Task: estimate the B3LYP-D4/C-PCM result for the first transition state in the aqueous cleavage of the Si-N bond of Si(OH)3-NHSi(CH3)3 (a cluster model of SiCN) by acid hydrolysis with H3O⁺ (3 further explicit waters, etchant at 1 mol/L, associative path; at this point: Si-O forms) (remark: the vibrations don't confirm a saddle).
Answer: r(Si–N_leaving) 1.846 Å, imaginary frequency magnitude 20 cm⁻¹, length of the partially formed Si-O bond 2.469 Å and ∠(incoming group···central atom–leaving group) 175 deg

Q: What does DFT (r2SCAN) give for I in an interstitial position (I_i) in Rh [Fm-3m, No. 225] (most favorable position, I 6-fold coordinated by Rh)?
A: The Bader charge on I is 0.65 e and the Bader atomic volume of iodine is 14.4 Å³.

Task: estimate the optB88-vdW//rev-vdW-DF2 result for CO* on Ni-terminated δ-Ni2Si(100) (b < a < c) (slab area 1.05 × 10⁻¹⁴ cm² per cell) (remark: not checked against measurements).
Answer: integral adsorption energy per adsorbate at 11.5 nm⁻² (negative if bound) -1.11 eV

Task: estimate the PBEsol + dilute-defect thermodynamics result for Ni5Al3 [Cmmm, No. 65] (off-stoichiometric with 0.2 at% extra Al, axes chosen so that a < b) (remark: the same calculation in r2SCAN missed its lab check on diffusion in compounds; a lower path may exist).
Answer: total effective activation energy along c for diffusion by vacancy pairs (divacancies) at 300 °C, formation plus migration 3.77 eV and effective activation energy of Al interstitial diffusion along the c axis at 300 °C (formation + migration) 5.19 eV